Within HSE, a germanium–vacancy defect pair (Ge_Al–V_Al) in wurtzite AlN (#186) (charge -1, spin 1/2, about Cs symmetry, nucleus: Al with 4 N at 1.87 to 1.91 Å, 1.87 Å from the atom with the most spin) is found to have an aluminum-27 nuclear quadrupole coupling eQV_zz/h of 5.17 MHz, an EFG asymmetry (Vxx − Vyy)/Vzz of 0.09, a net unpaired spin inside the atomic Voronoi polyhedron of 0.000 electrons, a Ns↑ − Ns↓ in the atom's PAW sphere of -0.003 electrons, an atomic p spin population ρp (PAW sphere) of -0.005 electrons and a Nd↑ − Nd↓ in the atom's PAW sphere of 0.004 electrons.
Within spin-polarized r²SCAN+rVV10 on geometries relaxed without spin, the short-circuited IrO2(100)/Pca2_1-Hf0.5Zr0.5O2(001)/IrO2(100) heterostructure with each electrode terminated by its O plane (8 cation planes thick, ordered alloy, rutile IrO2 strained to fit the film, abrupt single-domain model, polarization counted from cubic fluorite, with 1/2 N added for each outermost cation at its top interface, polarized toward the top interface) (remark: the same calculation in HSE06 missed its lab check) is found to have an EC − EF at the interface that the polarisation points away from of 3.50 eV, an electron Schottky barrier height with polarization pointing toward the interface of 2.72 eV, an EF − EV at the interface that the polarisation points away from of 1.06 eV and a hole SBH at the interface on the head side of the polarization vector of 1.85 eV.
Within r²SCAN, an Sb atom occupying an W site in amorphous W50Si20N30 (mean over sites) (remark: not checked against measurements; a learned potential made the glass; some hops differ from the host atom's; only 1 site gave a value; sites were chosen for an easy hop of the host's atom) is found to have a vacancy binding energy, Eb, with a neighbouring W vacancy (positive if attractive) of 0.66 eV and an excess activation energy of vacancy-mediated hopping over W's own (hop barrier difference less vacancy binding) of -1.61 eV.
One impact of a neutral 25 eV Ar atom on 4H-SiC(0001), with one H on each top Si atom (incident along the normal, aimed at a point 0.1 Å from the highest Si atom, on a line that passes 0.10 Å from H 1.5 Å above the top and 0.10 Å from Si at the top, slab at 0 K, depths below the host's highest atom, negative above it) was studied in r²SCAN molecular dynamics (remark: one trajectory, not a mean), where its instantaneous depth of the bombarding particle 1.2 fs into the trajectory equals -4.46 Å, its instantaneous depth of the bombarding particle 7.1 fs into the trajectory equals -3.81 Å, its instantaneous depth of the bombarding particle 13 fs into the trajectory equals -3.17 Å, its instantaneous depth of the bombarding particle 19 fs into the trajectory equals -2.54 Å, its instantaneous depth of the bombarding particle 22.4 fs into the trajectory equals -2.24 Å and its instantaneous depth of the bombarding particle 26.5 fs into the trajectory equals -1.92 Å.